| crystal | space group | functional | calculated spin-orbit-corrected G0W0 minimum direct gap [eV] | calculated energy difference between the lowest direct and fundamental quasiparticle gaps (G₀W₀ including spin–orbit coupling) [eV] |
|---|---|---|---|---|
| Be3B7N7Te3 | P1 | G0W0@r2SCAN (with r2SCAN's spin-orbit coupling added) | 2.30 | 0.00 |
| NbS2Cl2 | C2/m | G0W0@r2SCAN (with r2SCAN's spin-orbit coupling added) | 2.72 | 0.00 |
| SnTh4Y2Se12 | Pm | G0W0@r2SCAN (with r2SCAN's spin-orbit coupling added) | 1.24 | 0.06 |
| SnO2 | P21/c | G0W0@r2SCAN (with r2SCAN's spin-orbit coupling added) | 3.61 | 0.00 |
| SnInScZnO6 | R3 | G0W0@r2SCAN (with r2SCAN's spin-orbit coupling added) | 4.41 | 0.03 |
| AlRbO2 | I-42d | G0W0@r2SCAN (with r2SCAN's spin-orbit coupling added) | 7.08 | 0.00 |
| AgBaTeF | P4/mmm | G0W0@r2SCAN (with r2SCAN's spin-orbit coupling added) | 1.73 | 0.00 |
| InBi2TlLi8O12 | P2 | G0W0@r2SCAN (with r2SCAN's spin-orbit coupling added) | 2.18 | 0.00 |
| ordered K2Hg0.5Cd0.5Te | R-3m | G0W0@r2SCAN (with r2SCAN's spin-orbit coupling added) | 2.48 | 0.00 |
| As2Te3 | C2 | G0W0@r2SCAN (with r2SCAN's spin-orbit coupling added) | 0.94 | 0.33 |
| Ag15HgAsO16S3Te4 | R3 | G0W0@r2SCAN (with r2SCAN's spin-orbit coupling added) | 1.27 | 0.06 |
| CdSe2 | Pnnm | G0W0@r2SCAN (with r2SCAN's spin-orbit coupling added) | 1.29 | 0.32 |